Calculated properties

When substitutional Sn on the Se site (next to 1 Ti and 2 Zr) in ZrTiSe$_{4}$ (P2/m) (1-in-16 replacement) is calculated with MS-B86bl, the DOS within ~0.4 eV of E$_{F}$ is 0.473 states/eV per atom.

We ran GGA-PBEsol on Cu6SnO8 (Fm-3m) and found that its DOS within ~0.4 eV of E$_{F}$ is 0.436 states/eV per atom.

When Pd$_{8}$AgGa$_{2}$ (C2/m) is calculated with r²SCAN-L, the DOS within ~0.4 eV of E$_{F}$ is 0.544 states/eV per atom.

We ran GGA-PBEsol on Ag substituting for Sn (10-fold site) in Pt2Sn3 (P63/mmc) (16.7% Ag) and found that its DOS within ~0.4 eV of E$_{F}$ is 0.346 states/eV per atom.

We ran GGA-PBEsol on Zr$_{2}$TiGe$_{2}$ (P4/mbm) and found that its DOS within ~0.4 eV of E$_{F}$ is 0.841 states/eV per atom.

We ran optPBE-vdW on a neutral H interstitial in Ta$_{6}$WC$_{7}$ (P$\bar{1}$) (42-site supercell) and found that its DOS within ~0.4 eV of E$_{F}$ is 0.326 states/eV per atom.

We ran vdW-DF3-opt2 on substitutional Nb on the vanadium site in Ti$_{2}$VMo$_{5}$ (I4/mmm) (1-in-4 replacement) and found that its DOS within ~0.4 eV of E$_{F}$ is 1.024 states/eV per atom.

When a neutral missing Zn atom in Mg$_{6}$ZnGa (Amm2) (32-site supercell) is calculated with MS0, the DOS within ~0.4 eV of E$_{F}$ is 0.353 states/eV per atom.

We ran r²SCAN on a neutral Tl-on-Bi antisite (site 2 of 3) in Cs4TlBi3 (Pmm2) (32-atom cell) and found that its DOS within ~0.4 eV of E$_{F}$ is 0.416 states/eV per atom.

When Zr substituting for Sc (next to 1 Co and 7 Ir) in Sc3Ir2Co (P-3m1) (5.56% Zr) is calculated with HSEsol, the DOS within ~0.4 eV of E$_{F}$ is 0.266 states/eV per atom and the maximum local spin moment is 1.612 μ_B.

When a neutral Ag vacancy (site 1 of 3) in Ba2Ag4Zn3Ga (P-4m2) (30-atom cell) is calculated with vdW-DF2, the DOS within ~0.4 eV of E$_{F}$ is 0.551 states/eV per atom.

We ran HSE on substitutional Cl on the Te site in Sc$_{6}$IrTe$_{2}$ (P31m) (1-in-12 replacement) and found that its DOS within ~0.4 eV of E$_{F}$ is 0.566 states/eV per atom.

When a neutral missing Ta atom in TaNbW$_{2}$ (Fm$\bar{3}$m) (32-site supercell) is calculated with GGA-PBEsol, the DOS within ~0.4 eV of E$_{F}$ is 0.730 states/eV per atom.

When substitutional Cl on the O site (site 1 of 4) in Ba$_{2}$Nb$_{5}$O$_{9}$ (P4/mmm) (1-in-18 replacement) is calculated with r²SCAN+SOC, the DOS within ~0.4 eV of E$_{F}$ is 0.217 states/eV per atom.

We ran GGA-PBEsol on YRu$_{2}$BP (Cmcm) and found that its DOS within ~0.4 eV of E$_{F}$ is 0.527 states/eV per atom, its Hill shear modulus is 76.41 GPa, its aggregate Young's modulus Y (VRH) is 203.3 GPa, its highest Γ-point phonon frequency of the simulation cell is 861.2 cm-1, its polycrystalline Poisson's ratio ν (Hill average) is 0.330 and its longitudinal wave velocity of the polycrystalline aggregate is 6.329 km/s.

We ran TM on substitutional Cd on the Al site in purple plague (AuAl$_{2}$) (Fm$\bar{3}$m) (1-in-16 replacement) and found that its DOS within ~0.4 eV of E$_{F}$ is 0.302 states/eV per atom.